We ran rev-vdW-DF2 on the transition state for diffusion of C into the Si-terminated MnP-type RhSi(011) surface (axes b < a < c, 1.3 C atoms/nm², between its most stable site up to 2.15 Å deep and that 2.15 to 4.3 Å deep) and found that its height of C above the clean surface's top atoms is -4.42 Å, its distance from C to the nearest Si is 2.02 Å, its distance from C to the nearest Rh is 2.09 Å and its Bader charge of C is -1.38 e.
When interstitial C in the subsurface region of the Al-terminated γ-TiAl (110) surface (indices of the four-atom cell, 1.5 C atoms/nm², most stable site 2.15 to 5 Å deep) is calculated with rev-vdW-DF2, the height of C above the clean surface's top atoms is -5.50 Å, the distance from C to the nearest Al is 2.06 Å, the distance from C to the nearest Ti is 2.06 Å and the Bader charge of C is -2.47 e.